Simulation summary

Calculations on Al4PAs2Sb [R3m] (+3% uniaxial strain along [0001], other dimensions held) with r²SCAN yield a theoretical smallest direct gap of 0.953 eV.
With r²SCAN, we obtain for CaCN₂ (calcium cyanamide) [No. 166] (remark: doubtful: two programs disagree under PBEsol) a mean lattice thermal conductivity at 300 K of 17.00 W/(m K), a lattice thermal conductivity across the c axis at 300 K of 17.09 W/(m K), a lattice thermal conductivity along the c axis at 300 K of 16.80 W/(m K) and a mean lattice thermal conductivity at 300 K with a single isotope of each element of 17.26 W/(m K).
Calculations on CSi₇ [No. 115] with LAK yield a volume of 17.6 Å³/atom.
With HISS, we obtain for PtPdIn [C2/m] a lowest optical phonon at the zone centre (negative if imaginary) of 73.02 cm⁻¹.
With RPA@r²SCAN, we obtain for RuNbTa₂ [No. 225] a formation energy of -0.28 eV/atom.
Calculations on SnBa₃S₄ [No. 25] with r²SCAN yield a longest distance from Sn to its first shell of neighbours of 2.995 Å.
With r²SCAN, we obtain for K₃CsH₄O₄ [No. 1] a highest zone-centre vibration of the computed cell of 3650 cm⁻¹ and an energy of mixing from KHO and CsHO in the Cmc21 structure of 22.35 meV/atom.
Calculations on Cu3Au-type PtMn₃ (uniaxial strain ε = -1.2% along [110]) with mBEEF yield a magnetic moment of 3.16 μB/atom.